* Ag1 Nb1 Pd14 (P4/mmm, tetragonal), Pt_Pd (site 1 of 5), on 1 of 28 sublattice sites: MS1 average DOS within approximately ±0.4 eV of the Fermi level 1.067 states/eV per atom
* In1 N1 Sc2 V1 (P4/mmm, tetragonal), neutral Vac_N, 30-atom host supercell: DFT-PBEsol average DOS within approximately ±0.4 eV of the Fermi level 0.675 states/eV per atom, near-EF spin polarization -17.10 %, net spin magnetization integrated over the cell 8.061 Bohr magnetons, highest spin moment of any atom 1.306 Bohr magnetons